Simulation summary

When Hf2CuPd (space group P21/m) (4 + 4 superlattice) is calculated with HSE06, the calculated energy band gap is 0.00 eV. We ran GFN1-xTB (tight binding) on Nb1 S4 W1 (space group P-6m2) and found that its DOS within ~0.4 eV of EF is 0.502 states/eV per atom. When Cs1 I3 Sn1 (space group R3m) is calculated with PBEsol+D3(BJ) (remark: doubtful: the k-mesh, or the interpolation on it, may be too coarse), the calculated energy band gap is 0.31 eV. When ordered SrYO2I0.5Br0.5 (space group P4mm) (superlattice with 1/1 periodicity) is calculated with HSE06, the calculated energy band gap is 3.91 eV. We ran r2SCAN+SOC on Al1 Ga1 Gd1 (space group P6/mmm) (superlattice with 1/1 periodicity) and found that its DOS within ~0.4 eV of EF is 0.420 states/eV per atom, its largest atomic spin magnetic moment is 6.856 μ_B and its largest orbital moment magnitude on any atom is 0.017 μ_B. When Sb3S2 (space group R-3m) is calculated with PET-OMat-S (machine-learned potential), the formation enthalpy is -0.07 eV per atom. We ran SevenNet-0 (machine-learned potential) on Co1 Pb1 Sn1 (space group P4/mbm) (superlattice with 1/1 periodicity) and found that its V/N is 20.6 Å³/atom. We ran BEEF-vdW on Co2 Cu1 Pd1 Pt1 Si1 (space group P-4m2) (superlattice with 4/4 periodicity) (remark: doubtful: it includes the strain energy of another functional's geometry) and found that its formation enthalpy is 0.08 eV per atom. When Al1 Fe3 Ge1 Si1 (space group Pmma) (superlattice with 2/2 periodicity) is calculated with HSE06 (remark: doubtful: it includes the strain energy of another functional's geometry), the formation enthalpy is 0.22 eV per atom. When Co1 Cr2 (space group Fd-3m) is calculated with SCAN, the DOS within ~0.4 eV of EF is 1.002 states/eV per atom. We ran rVV10 on Zr2MoWSe8 (space group Pm) (1 + 1 superlattice) and found that its formation enthalpy is -0.76 eV per atom. We ran PBEsol on TaNbFe4Pt2 (space group P4/mmm) (1 + 1 superlattice) and found that its V/N is 13.2 Å³/atom. When Al1 Au2 Ba1 Ga1 (space group P2_1/m) (superlattice with 2/2 periodicity) is calculated with r2SCAN, the formation enthalpy is -0.65 eV per atom. In the lab, MnSe2 (P-3m1) shows a saturation moment per atom of 1.3 μB (monolayer, film, approximate, MBE-grown on GaSe-seeded GaAs). We ran mBEEF on 1T-MnSe2 (space group P-3m1) and found that its magnetic moment per atom is 1.00 μB per atom. We ran r2SCAN on Cs5KSbAs (space group P-6m2) (1 + 1 superlattice) and found that its mass density is 3.673 g/cm3, its average distance from each atom to its closest neighbor is 3.739 Å, its unit-cell parameter a is 6.359 Å, its unit cell dimension c is 11.62 Å, its mean separation ⟨d⟩ between arsenic and its 11 closest neighbors is 3.950 Å and its mean separation ⟨d⟩ between antimony and its 11 closest neighbors is 3.991 Å. We ran rVV10 on NiPtO4 (space group P-3m1) (3 + 3 superlattice) and found that its V/N is 11.1 Å³/atom. We ran PET-OMAD-S (machine-learned potential) on C1 Hf2 Zr2 (space group P4mm) (superlattice with 2/2 periodicity) and found that its bulk modulus B0 is 128 GPa. When Ge1 P1 Sb1 Zn1 (space group Cc) is calculated with HSE06, the calculated energy band gap is 1.24 eV. When FeReAu2Ga4 (space group Pmm2) (1 + 1 superlattice) is calculated with PBEsol, the mass density is 12.40 g/cm3, the average distance from each atom to its closest neighbor is 2.549 Å, the unit-cell parameter a is 2.781 Å, the b-axis lattice constant is 6.561 Å, the unit cell dimension c is 6.717 Å and the mean separation ⟨d⟩ between rhenium and its 12 closest neighbors is 2.719 Å. We ran PET-OMat-S (machine-learned potential) on Sc8FeRuCo2 (space group P21212) (2 + 2 superlattice) and found that its shear modulus (VRH average) is 19.53 GPa, its E_Hill is 54.36 GPa, its Poisson's ratio (Hill) is 0.392, its polycrystalline longitudinal sound velocity is 4.876 km s⁻¹, its polycrystalline shear wave velocity is 2.058 km s⁻¹ and its θD from elastic constants is 259.4 K. When ordered CaCd0.5Zn0.5Se2 (space group Pmm2) is calculated with SCAN0, the calculated energy band gap is 3.40 eV. When Fe6 Ir1 Ru1 (space group P-3m1) (superlattice with 2/2 periodicity) is calculated with PBEsol, the formation enthalpy is -0.04 eV per atom. When CsRbCd2SbBi (space group Pmm2) (1 + 1 superlattice) is calculated with OFR2 (remark: doubtful: the k-mesh, or the interpolation on it, may be too coarse), the DOS within ~0.4 eV of EF is 0.133 states/eV per atom. We ran HSE06 on B1 Cr1 Mo1 (space group P4/nbm) (superlattice with 2/2 periodicity) and found that its V/N is 10.5 Å³/atom.